Calculated properties

orthorhombic CuLi2Cs3Te3 in Cmme; hybrid DFT (HSE06); calculated band gap: 2.8 eV
Li6WN4 in P42/nmc; hybrid DFT (HSE06); calculated band gap: 4.3 eV
tetragonal HfThO4 in P-4m2; DFT (r2SCAN); calculated band gap: 3.7 eV
trigonal TaTiAg3S6 in P3; hybrid DFT (HSE06); calculated band gap: 1.7 eV